{"compound": "Pb5SnS5Te", "space_group": "P3m1, no. 156", "method": "HSE03", "computed band gap [eV]": 0.27}
{"compound": "W3Se2Te4", "space_group": "P-6m2", "method": "vdW-DF3-opt2", "formation energy [eV per atom]": -0.16}